At the B3LYP-D4/C-PCM level, the third intermediate in the aqueous cleavage of the Si-N bond of Si(OSiH3)2(NH2)-NHSiH3 (a cluster model of silicon oxynitride) by HF2⁻ with NH4⁺ (3 further explicit waters, etchant at 1 mol/L, its parts already together, associative path; at this point: adduct) shows a Si-N distance (bond to the leaving group) of 1.957 Å.
According to ωB97X-D3(BJ), the gas-phase reaction Hf(N(CH3)2)3Cp + cyclo[NHSiH2NHSiH2] → Hf(NHSiH2NHSiH2(cyclo[CHCHCHCHCH]))(N(CH3)2)3 (second reactant: a molecular model of a silazane ring of two Si; surface modeled: silicon nitride) (remark: a structure keeps a stray imaginary mode) has a Si-N distance (reacting bond in the second reactant) of 1.73 Å, a Si-N Mayer bond order (reacting bond in the second reactant) of 1.05 and a Hirshfeld charge on the Si at the reaction site in the second reactant of 0.42 e.
At the B3LYP-D4/C-PCM level, the sixth transition state in the aqueous cleavage of the Si-N bond of Si(NH2)2-NH in the ring Si(NH2)2NH(SiH2NH)3 (a cluster model of silicon nitride) by water (helped by H3PO4) (3 further explicit waters, etchant at 1 mol/L, associative path; at this point: H transfer) shows a Si-N distance (bond to the leaving group) of 1.801 Å and a magnitude of the imaginary frequency of 956 cm-1.
According to ωB97X-D3(BJ), the reactant complex of the gas-phase reaction Hf(N(CH3)2)3Cp + Si(NH2)4 → Hf(N(CH3)2)2(NH2)Cp + Si(NH2)3(N(CH3)2) (singlet; second reactant: a molecular model of an amino group; surface modeled: silicon nitride) has a Si-N distance (bond that the reaction forms) of 4.44 Å and a Si-N Mayer bond order (bond that the reaction forms) of 0.00.
At the B3LYP-D4/C-PCM level, the second transition state in the aqueous cleavage of the Si-N bond of Si(OH)3-NHSi(NH2)3 (a cluster model of silicon nitride) by OH⁻ (3 further explicit waters, etchant at 1 mol/L, associative path; at this point: H transfer) shows a Si-N distance (bond to the leaving group) of 1.933 Å and a magnitude of the imaginary frequency of 1086 cm-1.
According to B3LYP-D4/C-PCM, transition state 1 of the Si(NHSiH3)F2-NHSiH3 + H2PO4⁻ reaction in water (Si-N cleavage, silicon nitride cluster model) (3 further explicit waters, etchant at 1 mol/L, associative path; at this point: Si-O forms) has a Si-N distance (bond to the leaving group) of 1.731 Å, a magnitude of the imaginary frequency of 108 cm-1, a Si-O distance (forming bond) of 2.403 Å and an angle between the forming bond and the bond to the leaving group of 88 degrees.
According to B3LYP-D4/C-PCM, the first intermediate in the aqueous cleavage of the Si-N bond of SiF3-NHSi(OH)3 (a cluster model of silicon nitride) by water (3 further explicit waters, in pure water, associative path; at this point: adduct) has a Si-N distance (bond to the leaving group) of 1.719 Å, a Si-O distance (new bond) of 1.730 Å and an angle between the new bond and the bond to the leaving group of 123 degrees.
At the B3LYP-D4/C-PCM level, the third transition state in the aqueous cleavage of the Si-N bond of Si(OSiH3)(NH2)2-NHSiH3 (a cluster model of silicon oxynitride) by OH⁻ with N(CH3)4⁺ (3 further explicit waters, etchant at 1 mol/L, its parts already together, associative path; at this point: Si-N breaks) shows a Si-N distance (bond to the leaving group) of 2.542 Å and a magnitude of the imaginary frequency of 110 cm-1.
According to ωB97X-D3(BJ), the reactant complex of the gas-phase ligand exchange Rh(Me-amd)(CO)2 + SiH2Cl2 → RhCl(CO)2 + SiH2ClN(C(CH3)(NCH3))(CH3) (singlet; Me-amd: N,N'-dimethylacetamidinate) has a Si-N distance (bond that the reaction forms) of 2.69 Å and a Si-N Mayer bond order (bond that the reaction forms) of 0.11.
At the B3LYP-D4/C-PCM level, the first TS of Si-N cleavage (SiCN cluster model Si(CH3)(NH2)2-NHSiH3, etchant H3PO4 with H3O⁺, aqueous) (3 further explicit waters, etchant at 1 mol/L, its parts already together, associative path; at this point: Si-O forms) shows a Si-N distance (bond to the leaving group) of 1.690 Å, a magnitude of the imaginary frequency of 96 cm-1, a Si-O distance (forming bond) of 2.345 Å and an angle between the forming bond and the bond to the leaving group of 79 degrees.
At the B3LYP-D4/C-PCM level, the second transition state in the aqueous cleavage of the Si-N bond of Si(OSiH3)3-NHSiH3 (a cluster model of silicon oxynitride) by HF with H3PO4 (3 further explicit waters, etchant at 1 mol/L, its parts already together, associative path; at this point: Si-N breaks) shows a Si-N distance (bond to the leaving group) of 2.493 Å and a magnitude of the imaginary frequency of 173 cm-1.
According to B3LYP-D4/C-PCM, the first transition state in the aqueous cleavage of the Si-N bond of Si(SiH3)2(NH2)-NHSiH3 (a cluster model of silicon-rich nitride) by HF (3 further explicit waters, etchant at 1 mol/L, associative path; at this point: Si-F forms) has a Si-N distance (bond to the leaving group) of 1.720 Å, a magnitude of the imaginary frequency of 99 cm-1, a Si-F distance (forming bond) of 2.217 Å and an angle between the forming bond and the bond to the leaving group of 81 degrees.
According to B3LYP-D4/C-PCM, the INT3 species formed when aqueous H3PO4 cleaves the Si-N bond of the SiCN cluster model SiF3-NHSi(CH3)3 (3 further explicit waters, etchant at 1 mol/L, associative path; at this point: adduct) has a Si-N distance (bond to the leaving group) of 1.913 Å.
At the B3LYP-D4/C-PCM level, the second transition state in the aqueous cleavage of the Si-N bond of Si(CH3)(OH)2-NHSiH3 (a cluster model of SiCN) by two HF (3 further explicit waters, etchant at 1 mol/L, its parts already together, associative path; at this point: Si-N breaks) shows a Si-N distance (bond to the leaving group) of 2.518 Å and a magnitude of the imaginary frequency of 90 cm-1.
According to B3LYP-D4/C-PCM, transition state 1 of the Si(OH)3-NHSi(NH2)3 + HF2⁻ reaction in water (Si-N cleavage, silicon nitride cluster model) (3 further explicit waters, etchant at 1 mol/L, associative path; at this point: Si-F forms) has a Si-N distance (bond to the leaving group) of 1.825 Å, a magnitude of the imaginary frequency of 191 cm-1, a Si-F distance (forming bond) of 2.300 Å and an angle between the forming bond and the bond to the leaving group of 79 degrees.
At the B3LYP-D4/C-PCM level, the first intermediate in the aqueous cleavage of the Si-N bond of Si(CH3)(NH2)2-NHSiH3 (a cluster model of SiCN) by HF2⁻ with NH4⁺ (3 further explicit waters, etchant at 1 mol/L, its parts already together, associative path; at this point: adduct) shows a Si-N distance (bond to the leaving group) of 1.744 Å, a Si-F distance (new bond) of 1.745 Å and an angle between the new bond and the bond to the leaving group of 90 degrees.
At the B3LYP-D4/C-PCM level, the first transition state in the aqueous cleavage of the Si-N bond of Si(NHSiH3)2(NH2)-NHSiH3 (a cluster model of silicon nitride) by two HF (3 further explicit waters, etchant at 1 mol/L, its parts already together, associative path; at this point: Si-F forms and H transfer) shows a Si-N distance (bond to the leaving group) of 1.708 Å, a magnitude of the imaginary frequency of 91 cm-1, a Si-F distance (forming bond) of 2.309 Å and an angle between the forming bond and the bond to the leaving group of 79 degrees.
According to B3LYP-D4/C-PCM, the first transition state in the aqueous cleavage of the Si-N bond of Si(OSiH3)(NH2)2-NHSiH3 (a cluster model of silicon oxynitride) by water (helped by NH3) (3 further explicit waters, etchant at 1 mol/L, associative path; at this point: Si-O forms) has a Si-N distance (bond to the leaving group) of 1.723 Å, a magnitude of the imaginary frequency of 94 cm-1, a Si-O distance (forming bond) of 2.388 Å and an angle between the forming bond and the bond to the leaving group of 82 degrees.